First-principles data

Calculations on TbHg (Pm-3m) with r2SCAN yield a DOS at the Fermi level of 0.81 per eV per atom.
Calculations on MnNi5Se (P4/mmm) with r2SCAN yield a DOS at the Fermi level of 0.45 per eV per atom.
Calculations on Ca3MgIn2 (P4/mmm) with r2SCAN yield a DOS at the Fermi level of 0.54 per eV per atom.
Calculations on CaYPd2In4 (Amm2) with r2SCAN yield a DOS at the Fermi level of 0.43 per eV per atom.